Simulation summary

orthorhombic MgGa2TiO6 [Pna21] / r2SCAN+rVV10 / total magnetic moment per atom: 0.0 μB/atom
monoclinic SrMn3O4 [Cc] / r2SCAN+U / total magnetic moment per atom: 0.0 μB/atom
HTB-FeF3 [Cmcm] / DFT (r2SCAN) / mass density: 3.16 g cm⁻³ / energy relative to competing phases: 18 meV atom⁻¹ / E_coh: 4.43 eV/atom [measured: FeF3 (R-3c): density = 3.52 g/cm³ (293 K), cohesive energy = 4.25 eV per atom (heats of formation)]
AgInI2 [I4/mcm] / hybrid DFT (HSE06) / calculated E_gap: 1.3 eV
cubic CrS2 [Fd-3m] / DFT (r2SCAN) / mass density: 3.52 g cm⁻³ / energy relative to competing phases: 155 meV atom⁻¹ / total density of states (TDOS) at EF: 0.80 per eV per atom
hexagonal ScRe2Os2B3C2 [P63/mmc], along: 0 0 1 / DFT (r2SCAN) / ideal tensile strength along the c axis: 56.6 GPa / tensile strain at maximum stress: 20 %
MnRuSi [P-62m], (20-21) surface / DFT (r2SCAN) / surface formation energy: 2.2 J/m2
tetragonal BaRhCuGe2 [I-4m2] / r2SCAN+rVV10 / bulk modulus B0: 61 GPa
monoclinic MoTc2B2 [C2/m], (112) face / DFT (PBEsol) / work function φ: 5.0 eV
Ba2CuInS4 [P21/c] / DFT (r2SCAN) / total magnetic moment per atom: 0.0 μB/atom
tetragonal ScOBr [P4/nmm], (001) face / r2SCAN+D4 / IP: 7.5 eV
tetragonal Mg5Ni2O8 [I4/mmm] / r2SCAN+U / mass density: 4.25 g cm⁻³ / energy relative to competing phases: 185 meV atom⁻¹ / total density of states (TDOS) at EF: 0.43 per eV per atom